DFT results

AsFe<sub>3</sub> (space group Pm-3m), (111) facet, 6.2 Å film; HSEsol (remark: doubtful); work function Φ 4.48 eV